DFT results

Crystal	Symmetry	Functional	Result
Co4ZnO5	I-4	PBE+U	calculated density 5.16 g/cm^3
LiNbO3-type ScFeO3	R3c	DFT-PBE	calculated density 4.48 g/cm^3; formation energy ΔEcp relative to the most competing phases 48 meV/atom; cohesive energy 6.04 eV/atom
TiPdAl	P-62m	DFT (r2SCAN)	calculated density 6.44 g/cm^3; cohesive energy 4.80 eV/atom; electronic density of states at the Fermi level N(EF) 0.27 per eV per atom
HgLuKTe3	R-3m	DFT (r2SCAN)	calculated density 6.29 g/cm^3; formation energy ΔEcp relative to the most competing phases 33 meV/atom; cohesive energy 3.16 eV/atom
Sr3TaCuAs4	C2	DFT-PBE	calculated density 5.41 g/cm^3; formation energy ΔEcp relative to the most competing phases 30 meV/atom; cohesive energy 4.00 eV/atom
Tl3SrBr5	P212121	r2SCAN+rVV10	calculated density 6.23 g/cm^3; formation energy ΔEcp relative to the most competing phases 7 meV/atom; cohesive energy 3.27 eV/atom
SnFeCsS3	Fmmm	r2SCAN+rVV10	calculated density 4.13 g/cm^3
HfAsPS2	P3m1	r2SCAN+rVV10	calculated density 5.10 g/cm^3; formation energy ΔEcp relative to the most competing phases 44 meV/atom; cohesive energy 4.93 eV/atom